Simulation summary

scalar-relativistic MP2 gives the potassium–mercury neutral-atom pair in isolation (b = 0 trajectory on the lowest electronic state found, as a function of relative translational energy) (remark: not checked against measurements) a distance of closest approach at 1 eV of 2.547 Å, a distance of closest approach at 3 eV of 2.199 Å, a distance of closest approach at 10 eV of 1.795 Å, a distance of closest approach at 30 eV of 1.454 Å, a distance of closest approach at 100 eV of 1.129 Å and a distance of closest approach at 300 eV of 0.871 Å. ωB97M-V/SMD//B3LYP-D4 predicts that the aqueous cleavage of the Ge-Si bond of Ge(SiH3)(OH)2-SiH3 (a cluster model of SiGe) by NH3 (3 further explicit waters, etchant at 1 mol/L, an alternative to the lowest path found, associative path) (remark: this method missed its lab check; ωB97M-V's barriers for Ge and SiGe are far above those from measured etch rates) has an overall free-energy barrier ΔG‡ (25 °C, largest climb from the reactants or any earlier minimum) of 141.6 kJ/mol. ωB97M-V without VV10//ωB97X-D3(BJ) gives gaseous ZnClBr (name: bromochlorozinc) a net dipole moment of 0.32 D. transition-state theory on r2SCAN+rVV10 gives (dimethylamino)trimethylsilane adsorbed on bare tetragonal W2N(001), of the β-Mo2N type (10 Pa gas pressure, 1.46 nm² cell) (remark: not checked against measurements; the slab has a lower form) a common logarithm of the fraction of sites occupied by the intact molecule at equilibrium at 250 °C, disregarding reactions of -0.1. r2SCAN ΔSCF on r2SCAN+rVV10 geometries gives a Si atom (in C2H6O2Si; bonded to 2 O, and to O of the surface) of the adsorbed product of the step O-Si(nPr)(OMe)2* + H → O-Si(OMe)2* + C3H8 (earlier: Si(nPr)(OMe)3 binds at O-H and loses OMe as MeOH) on hydroxylated α-cristobalite SiO₂(101) (single silanols, 4.9 OH/nm²) (adsorbed at a surface density of 0.61 × 10¹⁴ per cm²) (remark: its lab check passed, but had no case like this; the product may have lower forms) a Si 2p3/2 core-electron binding energy (CEBE) from the adsorbate-free substrate's vacuum level on a scale anchored to one measured line of 108.35 eV, a silicon 2p3/2 core-electron binding energy shift (ΔCEBE) from the same level in the substrate of -0.30 eV, an initial-state component of the Si 2p3/2 binding energy shift with respect to the substrate line of -0.14 eV and a Si 2p3/2 XPS shift due to final-state effects, measured from the substrate's own peak of -0.16 eV. transition-state theory on rev-vdW-DF2//r2SCAN+rVV10 predicts that the etch step NF3(g) → F (on 1 Pt) + NF2 (on 1 Pt) (NF3 breaking its N-F bond) on clean Pt(111) (1.07 nm² surface cell) (remark: not checked against measurements; its electronic state is in doubt) has a log10 of the rate of passing over the activation barrier in s⁻¹ per available site, gas reactant at 1 Torr, 25 °C of 0.2, a log10 of the rate of passing over the activation barrier in s⁻¹ per available site, gas reactant at 1 Torr, 250 °C of 0.9, a log10 of the rate of passing over the activation barrier in s⁻¹ per available site, gas reactant at 1 Torr, 600 °C of 1.5 and a log10 of the unimolecular rate constant in s⁻¹ at 25 °C, adsorbed state to transition state of 9.4. r²SCAN predicts that interstitial H in amorphous In-Ga-Zn oxide (In:Ga:Zn = 5:1:3) (charge -1, as a hydroxyl whose O is bonded to Zn at 1.99 Å, In at 2.23 Å, Zn at 2.26 Å, with the next O 1.82 Å from H) (remark: a learned potential made the glass; this method's wavenumbers just missed their lab check) has a harmonic ν(O-H) of 3303 1/cm, an O–H distance of 0.986 Å and a net Bader charge of H of 0.61 e. PBEsol on rescaled r2SCAN geometries predicts that Au (Fm-3m) (remark: not checked against measurements) has an area-normalized bulk ballistic conductance G_bal/A along [110] at room temperature of 0.918 ×10¹⁵ S/m². transition-state theory on ωB97M-V//r2SCAN+rVV10 predicts that the etch step (*Si)2(*SiH)SiH + HF(g) → (*Si)(*SiH)SiHF + *SiH (HF breaking the Si-Si back bond) on Si(100)-(2×1):H with one H on each dimer atom (1.18 nm² surface cell) (remark: r2SCAN+rVV10 missed its lab check on barriers) has a log10 of the rate of passing over the activation barrier in s⁻¹ per available site, gas reactant at 1 Torr, 25 °C of -23.0, a log10 of the rate of passing over the activation barrier in s⁻¹ per available site, gas reactant at 1 Torr, 250 °C of -11.7, a log10 of the rate of passing over the activation barrier in s⁻¹ per available site, gas reactant at 1 Torr, 600 °C of -5.5, a log10 of the unimolecular rate constant in s⁻¹ at 25 °C, adsorbed state to transition state of -17.0 and a log10 of the unimolecular rate constant in s⁻¹ at 250 °C, adsorbed state to transition state of -4.5. PBE0-D3(BJ)//ωB97X-D3(BJ) gives gaseous ScI2 (name: scandium diiodide) (remark: not checked against measurements) an ionization energy without geometry relaxation of 7.32 eV, an adiabatic ionisation potential (AIP) of 6.95 eV and an adiabatic electron affinity (AEA) of 1.63 eV. B2GP-PLYP-D3(BJ)//ωB97X-D3(BJ) predicts that dissociative electron attachment to gas-phase BH(OH) producing BH⁻ and OH (remark: not checked against measurements) has a thermochemical reaction threshold ΔE(0 K) of 5.52 eV. ωB97X-D3(BJ) gives gaseous TaCl5(C2H4) (name: pentachloro(ethylene)tantalum) an E_ZPE of 1.672 eV. HSE06 predicts that V_O–H complex with a single H in low-density a-InGaZnO₄ (density 5.24 g/cm³) (mean over 3 sites with 1 In + 1 Ga + 1 Zn around the site) (remark: a learned potential made the glass; not checked against measurements) has a smallest activation energy for an elementary H jump between metal cations, charge state +1 of 0.93 eV. RPBE ΔSCF on r2SCAN+rVV10 geometries gives a surface Ti atom (bonded to 5 N, and to Br of the adsorbate; 0.1 Å below the adsorbate-free surface's top heavy atom; one of 4 alike) beside intact adsorbed HfBr4 on pristine TiN(100) (adsorbed at a surface density of 0.86 × 10¹⁴ per cm²) (remark: its lab check passed, but had no case like this; its calibration, in a metal, may not carry over) a Ti 2p3/2 binding energy (referenced to the Fermi level, calibrated to one measured line) of 454.77 eV. r2SCAN molecular dynamics gives one impact of a neutral 15 eV Ar atom on bare m-HfO₂(-111) surface (incident along the normal, aimed at a point 0.1 Å from the highest Hf atom, on a line that passes 1.69 Å from O at the top and 0.10 Å from Hf 0.9 Å below the top, slab at 0 K, depths below the host's highest atom, negative above it) (remark: one trajectory, not a mean) a potential energy change at 51.3 fs of 2.22 eV, a potential energy change at 62.6 fs of 3.07 eV, a potential energy change at 73.5 fs of 3.54 eV and a potential energy change at 115.1 fs of 5.54 eV. r2SCAN+rVV10//rev-vdW-DF2 predicts that cyclo[CH2CH2CH2CHCH] adsorbed on Al-terminated Al3Ta(110) (remark: the same calculation in rev-vdW-DF2 missed its lab check on binding energies) has an adsorption free energy in the harmonic approximation at 200 °C and 10 Pa of 0.77 eV, an adsorption free energy in the harmonic approximation at 300 °C and 10 Pa of 1.04 eV and an adsorption free energy in the harmonic approximation at 400 °C and 10 Pa of 1.31 eV. harmonic transition-state theory on optB88-vdW//rev-vdW-DF2 gives the reaction Mo((CH3)3CN)(N(CH3)2)* → Mo((CH3)3CN)* + N(CH3)2* on Mo(111) (remark: the same calculation in rev-vdW-DF2 missed its lab check on barriers) a log10 k_f(200 °C) in s⁻¹ of 5.3, a log10 k_f(300 °C) in s⁻¹ of 6.7, a log10 k_f(400 °C) in s⁻¹ of 7.7 and a 300 °C reverse rate constant per site at unit coverages, log10(k/s⁻¹) of 10.1. r2SCAN+rVV10 gives the reaction Al(CH3)2* + F* + CH4(g) → Al(CH3)3* + HF(g) at a top Al atom (originally bonded to 3 O and 3 F) on fluorinated alpha-Al₂O₃(0001), 15.3 F/nm² (1.37 nm² surface cell) (remark: not checked against measurements) a reaction energy of the ligand's uptake of 3.79 eV. transition-state theory on r2SCAN+rVV10 predicts that the reaction Si-N + NH3 → Si-NH2 + H-N of one molecule with one Si-N bond in amorphous SiCN:H with a hydrogen content of 21 at.% (simulation cell Si₄₆N₃₂C₂₆H₂₈) (one representative bond, length 1.81 Å, reacting Si center with 3 N and 1 C neighbors, departing N with 3 Si at 113° and 121° relative to the bond) (remark: not checked against measurements; the glass is a bond-switching model; other bonds change too; this glass's gap and easiest reactions may be those of defects; rough, as the saddle's unstable mode wasn't resolved; the search may have missed a lower form; no tunnelling or back reaction) has a base-10 logarithm of the unimolecular rate constant in s⁻¹ for reaction of the pre-reactive complex at 400 °C of -4.1, a lg r at 400 °C (reaction frequency r per bond in s⁻¹, gas uptake equilibrated at 1 bar) of -14.5, a base-10 logarithm of the unimolecular rate constant in s⁻¹ for reaction of the pre-reactive complex at 900 °C of 2.8 and a lg r at 900 °C (reaction frequency r per bond in s⁻¹, gas uptake equilibrated at 1 bar) of -6.4. RPBE//rev-vdW-DF2 predicts that the AlH(acac) fragment on mixed-terminated (Al/Sc) Al₃Sc(111) (acac: acetylacetonate) (remark: the same calculation in rev-vdW-DF2 missed its lab check) has a reaction energy to form it from solid aluminum and gaseous CH₄, H₂O and H₂ of 4.44 eV. binary-encounter-Bethe (BEB) theory on Hartree-Fock orbitals with an ωB97M-V threshold predicts that gaseous Co(NMe2) (name: (dimethylamido)cobalt) (remark: not checked against measurements; its ionization threshold is unsure; Hartree-Fock's electronic state may differ from DFT's; a ground state's spin is unsure; spin-contaminated) has a total electron-impact ionization cross section at the peak of 11.4 Å² and an E(σ_max) for electron-impact ionization of 74 eV. CCSD(T)//ωB97X-D3(BJ) gives the gas-phase ion-pair formation e⁻ + Ga(allyl) → Ga⁺ + allyl⁻ + e⁻ (remark: not checked against measurements) a thermochemical reaction threshold ΔE(0 K) of 7.78 eV. r2SCAN+rVV10 gives 4H hexagonal CaZrO3 (stress-free) (remark: not checked against measurements; the 4H hexagonal cell's phonons weren't tested) an E_rel (perovskite reference) of 599.3 meV per formula unit. LAK predicts that Si at Ti's lattice site in an m-HfO₂(010) stack between TiN(001) electrodes, excess O 3.7 nm⁻² (at interface 1 in the electrode's terminating plane, bound to 5 N + 1 O, defect density 9.4×10¹³ per cm²) (remark: one site in one model) has a Bader effective charge of the Si atom (negative = electrons gained) of 3.18 e.